LDA gives the (010) face of orthorhombic NiCoGeSi (#31) (10.6 Å film) an electronic density of states near the Fermi level (within about 0.2 eV) of 0.787 states/eV per atom.
LDA gives trigonal Zr2HfN3 (#164) an a of 3.185 Å and a unit-cell edge length c of 7.824 Å.
PBEsol gives monoclinic La2OSe2 (#14) a reciprocal of the direction-averaged inverse hole effective mass of 0.710 mₑ.
PBE+D3(BJ) gives trigonal GaInAlB3N3P3 (#143) (remark: doubtful: it includes the strain energy of another functional's geometry) an excess enthalpy over a mechanical mixture of P31m Al2GaB3N3P3 and P31m In2GaB3N3P3 of -8.043 meV atom⁻¹.
PET-MAD-S 1.6 (machine-learned potential) gives rhombohedral Zr2Hf2N3 (#160) a single-crystal elastic constant C11 of 304.0 GPa, a single-crystal elastic constant C12 of 115.2 GPa, a single-crystal elastic constant C13 of 97.74 GPa, a single-crystal elastic constant C33 of 337.6 GPa and a single-crystal elastic constant C44 of -52.71 GPa.
PBEsol predicts that the (100) face of tetragonal MnCuKS2 (#119) (5.8 Å film) has a net magnetization of 0.87 Bohr magnetons per atom.
In experiments on Ga2O3 (β), the electron affinity is 4 eV (bulk). HSE06@PBE gives the (10-11) face of corundum-type Ga2O3 (8.4 Å film) an electron affinity (EA) of 5.35 eV.
r2SCAN predicts that the (10-10) face of wurtzite BN (11.0 Å film) has a specific surface energy of 2.16 J m⁻².
LDA predicts that the neutral point defect P_Al in cubic AlP (32-atom cell) has a mean radial displacement of the defect's first coordination shell (positive outward) of 0.021 Å and a largest displacement of a host atom of 0.021 Å.
PBE gives triclinic ordered BaSe0.75S1.25 (#1) (remark: doubtful: it includes the strain energy of another functional's geometry) an excess enthalpy over a mechanical mixture of C2/c BaSe2 and C2/c BaS2 of 14.36 meV atom⁻¹.
SevenNet-l3i5+D3(BJ) (machine-learned potential) gives rhombohedral ordered NaTa0.5Nb0.5O3 (#146) a Debye temperature from elastic constants of 447.4 K.
PBEsol gives the (010) surface of Hf4CN (Cmmm) (15.1 Å film) a workfunction of 3.45 eV.
PBEsol predicts that a nanosheet of BiP2V3C6 has an E_f of 0.65 eV per atom.
PBE predicts that a neutral Sb-on-As antisite in InGaAsSb (R3m) (28-atom cell, from the pure elements) (remark: doubtful: it includes the strain energy of another functional's geometry) has a formation enthalpy of 0.62 eV.
r2SCAN predicts that the point defect O_N (site 5 of 6) in orthorhombic Ti2Zr3HfN6 (#38) (16.7% O) has an electronic density of states near the Fermi level (within about 0.4 eV) of 0.366 states/eV per atom.
HSE06 predicts that the neutral point defect V_Mg (next to 1 S and 3 Te) in trigonal ordered MgS0.5Te0.5 (#156) (36-atom cell) (remark: doubtful) has a theoretical widest gap in the density of states around EF of 1.605 eV, a net magnetic moment of the simulation cell (spin only) of 2 μ_B and a largest local spin magnetic moment μ_spin of 0.331 μ_B.
PBE gives monoclinic Al2InAsSb2 (#8) a V/N of 29.7 Å³/atom.
rVV10 gives trigonal MoP (#156) an electronic density of states near the Fermi level (within about 0.4 eV) of 0.387 states/eV per atom.
PBEsol predicts that rhombohedral CuCdSe2 (#160) has an electronic density of states near the Fermi level (within about 0.4 eV) of 0.555 states/eV per atom.
MS2 gives the (11-20) face of rhombohedral CSi3 (#160) (9.9 Å film) a workfunction of 4.83 eV.
PBEsol predicts that the (010) face of orthorhombic BiSrBa (#44) (5.3 Å film) (remark: doubtful: it includes the strain energy of another functional's geometry) has a specific surface energy of 0.38 J m⁻².
r2SCAN gives tetragonal Si2C3 (#119) a theoretical widest gap in the density of states around EF of 1.521 eV and a theoretical gap between the highest occupied and lowest unoccupied levels of 1.521 eV.
r2SCAN gives the (001) face of B20 CoSi (#198) (11.0 Å film) a specific surface energy of 2.11 J m⁻².
vdW-DF-C09 gives trigonal Ni2Co3Ir (#164) a net magnetization of 1.04 Bohr magnetons per atom.
PBEsol predicts that rhombohedral GaBP2 (#160) has a bulk modulus B0 of 112 GPa.
PBEsol gives a nanosheet of orthorhombic MoZrS4 (#59) (2 layers) an electronic density of states near the Fermi level (within about 0.2 eV) of 0.603 states/eV per atom.
MACE-MPA-0+D3(BJ) (machine-learned potential) predicts that a nanosheet of monoclinic ordered BiSbSe1.5Te1.5 (#8) (1 layer) has an E_f of -0.18 eV per atom.
PET-OMAD-S (machine-learned potential) predicts that the (100) face of orthorhombic ordered PtGe0.5Si0.5 (#51) (9.9 Å film) has a specific surface energy of 0.69 J m⁻².
PBEsol predicts that the (11-20) face of rhombohedral ordered PbSe0.8Te0.2 (#166) (4.4 Å film) has a valence band maximum below the vacuum level of 4.80 eV.
PBEsol gives KMo2AgC2 (P-6m2) a min. optical phonon freq. at Γ (imag. as negative) of 58.93 cm⁻¹.
PBE0@PBE gives the (11-20) face of rhombohedral LaRbCl4 (#166) (10.2 Å film) (remark: doubtful) a theoretical Eg (direct) of 8.348 eV.
PBEsol gives the (010) surface of Mo3WSi8 (Immm) (7.9 Å film) (remark: doubtful: it includes the strain energy of another functional's geometry) a specific surface energy of 2.58 J m⁻².